Calculated properties

At the WC level, rhombohedral CsSbCl6 in #148 (remark: doubtful) shows a directional harmonic mean hole mass ⟨1/mh*⟩⁻¹ of 3.907 mₑ.
According to PBEsol, tetragonal NiAl5 in #140 has a lowest optical phonon frequency at Γ (imaginary shown as negative) of 126.0 cm⁻¹, a phonon resistivity ρph perpendicular to c at T = 300 K of 16.12 μΩ·cm, a phonon-limited resistivity along the c axis at 300 K of 8.395 μΩ·cm, an electron-phonon mass enhancement parameter λ of 0.245 and a 300 K electron mean free path of 14.92 nm.
According to PET-OMAD-S (machine-learned potential), trigonal Ga2AlN2P in #156 ((11-20) biaxial strain, ε = +2%) has a ΔE vs. the undeformed cell of 8.503 meV atom⁻¹ and an average of the two in-plane principal stresses (tension taken as positive) of 4.918 GPa.
According to GW (G0W0 from PBEsol), tetragonal K2GeCl6 in #87 (shear strain of +4.5% between the [100] and [001] directions) has a calculated direct band gap of 4.612 eV.
According to r2SCAN, SnPbTi2O6 in P4mm has a calculated VBM–CBM gap of 1.3 eV.
According to r2SCAN+D3(BJ), orthorhombic Te in #69 has a DOS near EF (about ±0.4 eV) of 0.624 states/eV per atom and a max. Γ phonon freq. (computed cell) of 140.6 cm⁻¹.
At the PBEsol level, Hg6Se4TeS in Cm shows a formation energy of -0.2 eV atom⁻¹.
According to Stillinger-Weber (force field), orthorhombic Cd6STe5 in #21 (remark: without LO-TO splitting) has a highest phonon wavenumber at q = 0 (without LO–TO splitting) of 331 cm⁻¹.
According to PBEsol, orthorhombic SrYCuS3 in #63 has an electron effective mass m* of 0.69 mₑ.
According to r2SCAN, trigonal SrPbSO6 in #149 (remark: without LO-TO splitting) has a highest phonon wavenumber at q = 0 (without LO–TO splitting) of 713 cm⁻¹.
At the r2SCAN level, monoclinic RuAsTe in #14 (shear strain of +5.4% between the [100] and [010] directions) (remark: without LO-TO splitting) shows a highest phonon wavenumber at q = 0 (without LO–TO splitting) of 307 cm⁻¹.
According to HSE06, monoclinic CsRb2NbSe3Te in #8 (+1% uniaxial deformation along [010]) has a lowest optical phonon frequency at Γ (imaginary shown as negative) of 25.90 cm⁻¹.